Calculated properties

| compound | space group | case | method | remark | result |
|---|---|---|---|---|---|
| WMoGe2Si2 | Amm2 | neutral Mo vacancy, 36-atom cell | DFT-PBEsol | - | electronic density of states near the Fermi level (within about 0.4 eV) 0.169 states/eV per atom |
| VPtPd6 | P4/mmm | - | DFT-PBEsol | - | magnetization M 0.04 μ_B/atom |
| tetragonal Nb₂WCrC₂ | P4mm | - | PET-OMat-S (machine-learned potential) | - | c44 124.0 GPa; Poisson's ratio (Voigt–Reuss–Hill average) 0.265; polycrystalline longitudinal elastic wave velocity vl 6.774 km/s; transverse sound velocity vt of the polycrystalline aggregate 3.833 km/s; elastic-constant Debye temperature TD 547.0 K |
| Ca2MgO3 | P-3m1 | (11-20) surface, 6.5 Å film | r²SCAN+D3(BJ) | - | CBM depth below vacuum 1.20 eV |
| NiAs-type NiPo | - | (101̄0) face, film thickness 14.4 Å | DFT-HSE06 | - | calculated electronic band gap 0.00 eV |
| Ag3PO4 | R3c | As substituting for P, 1 in 8 | DFT-PBEsol | - | calculated maximum bandgap in the neighbourhood of the Fermi energy 0.752 eV; calculated HOMO-LUMO energy gap ΔEHL 0.752 eV |
| orthorhombic ScZr₂In₃ | Cmmm | (010) face, film thickness 13.3 Å | DFT-PBEsol | - | electronic density of states near the Fermi level (within about 0.2 eV) 1.076 states/eV per atom |
| CsMg3CdAs3 | Pmm2 | neutral Cd vacancy, 32-atom cell, from the pure elements | PBEsol+D3 | doubtful: it includes the strain energy of another functional's geometry | defect formation energy 2.27 eV |
| orthorhombic Ta₂CoIrGe₂ | Pmc2₁ | - | BLYP | doubtful: it includes the strain energy of another functional's geometry | heat of formation -0.18 eV per atom |
| monoclinic SrCa₅Se₆ | C2/m | (010) face, film thickness 18.9 Å | DFT-HSE06 | - | surface formation energy 0.86 J/m² |
| Ag3SiTe4 | Pmn21 | (010) surface, 7.6 Å film | DFT-r2SCAN | - | surface formation energy 0.14 J/m² |
| TiMn₂S₆ | - | neutral S vacancy defect (next to 3 Mn) in a sheet, supercell size: 27 atoms, reference: pure elements | MACE-MPA-0 (machine-learned potential) | - | defect formation energy 0.99 eV |
| orthorhombic Al₅AsSb₄ | Imm2 | (100) face, film thickness 4.3 Å | DFT-PBEsol | - | calculated electronic band gap 1.45 eV |
| tetragonal Ti₃Ge | I4/mmm | Ga at the Ge position, 1 out of 9 | DFT-PBEsol | - | substitution energy E_sub 0.34 eV |
| tetragonal Pt₂Ni₃Al₅ | P4/mmm | (110) face, film thickness 6.3 Å | PBEsol+DMFT | - | largest long-lived d-shell local moment in the paramagnetic state 0.093 Bohr magnetons; maximum instantaneous local moment of a d shell 0.948 Bohr magnetons; quasi-particle mass in units of the bare band mass 1.157 |
| trigonal Ta₃NbSe₈ | P3̄m1 | - | DFT (LDA) | - | calculated electronic band gap 0.00 eV |
| orthorhombic HgZn₂S₃ | Pmm2 | neutral Zn vacancy defect (site 1 of 3), supercell size: 48 atoms, reference: pure elements | WC | - | defect formation energy 3.41 eV |
| NiFe | - | film with its surfaces parallel to the (110) planes, roughly 9 Å in thickness, a {100} face of the cubic parent, outermost iron substituted with cobalt | DFT-PBEsol | - | work function Φ 4.71 eV |
| Sc2Zn3Si | Fmmm | - | PET-MAD-S 1.6 (machine-learned potential) | - | heat of formation -0.53 eV per atom |
| tetragonal LaMnFeSi₂ | I4̄m2 | neutral Fe vacancy defect, supercell size: 25 atoms, reference: pure elements | DFT-HSE06 | doubtful: it includes the strain energy of another functional's geometry | defect formation energy 0.69 eV |
| tetragonal BaGeP₂ | I4̄2d | (110) face, film thickness 10.2 Å | r²SCAN+SOC | - | CBM depth below vacuum 2.88 eV |
| Y4ZnN3 | P63/mmc | neutral Y-on-Zn antisite, 48-atom cell | DFT-PBEsol | - | electronic density of states near the Fermi level (within about 0.4 eV) 0.450 states/eV per atom |
| γ-Nb₄N₃ | I4/mmm | B at the N position (site 2 of 2), 1 out of 15 | DFT-r2SCAN | - | lattice constant a 4.406 Å; lattice constant c 8.659 Å; average distance from the dopant site to its 6 nearest neighbors 2.188 Å; change in cell volume per atom 0.990 % |
| SrPd₅Bi₂ | - | film with its surfaces parallel to the (001) planes, about 12 Å thick, orientation given in the ordered crystal's axes, with arsenic in place of the outermost bismuth | AM05 | - | work function Φ 4.62 eV |